First-principles data

compound	symmetry	case	theory	result
MnP-type PtGe	Pnma	+3% biaxial strain in the (001) plane, other dimensions held	r²SCAN	density of states within about 0.2 eV of the Fermi energy 0.247 states/eV per atom; energy relative to the unstrained structure 30.02 meV/atom; mean in-plane stress σ∥ (positive = tensile) 8.920 GPa
LaRu₂Cu₂C	P4/mmm	-	r²SCAN	density of states within about 0.2 eV of the Fermi energy 0.790 states/eV per atom